Calculated properties

Formula	Case	Theory	Remark	log10 of the reactive sticking coefficient at 300 °C, neglecting site blocking by the layer
reaction Ru(CH2CHCHCH2)(PhEt)* → Ru(CH2CHCHCH2)* + PhEt* on Ru(10-15) precovered with 5.9 NH per nm²	1.69 nm² cell, PhEt: ethylbenzene	harmonic transition-state theory on rev-vdW-DF2	this method missed its lab check on clean surfaces' barriers; the barrier may be far too high, as the path may not begin at the reactant's lowest pose; the layer rearranges into a higher form than its reference, and a lower one may exist; the search may have missed a lower arrangement of the layer; may be too fast, as any rise to the separated fragments isn't counted	0.0
conversion of surface-bound CH3OH to surface-bound CH3O and one H adatom on Mo(321) with acac preadsorbed at an areal density of 1.8 nm⁻²	1.67 nm² cell, acac: acetylacetonate	harmonic transition-state theory on r2SCAN+rVV10//rev-vdW-DF2	the same calculation in rev-vdW-DF2 missed its lab check on clean surfaces' barriers; the layer has a lower arrangement that the search missed; any barrier to entering the layer is left out	0.0